Computed values

1. MgLa2CoO6 (R-3), Rh substituting for Co, 1 in 4: r2SCAN+rVV10 net spin magnetic moment per cell 4 μ_B, largest local magnetic moment (spin contribution) 0.751 μ_B
2. tetragonal scheelite bismuth vanadate, Bi-site Zr, substituted fraction x = 1/4: rSCAN net spin magnetic moment per cell 1 μ_B, largest local magnetic moment (spin contribution) 0.863 μ_B